DFT results

With GGA-PBE, we obtain for ordered Sn0.75Si0.25O2 (Cmmm, No. 65) a unit-cell parameter a of 6.595 angstrom, a length of lattice vector b of 6.614 angstrom and a lattice constant c of 6.214 angstrom.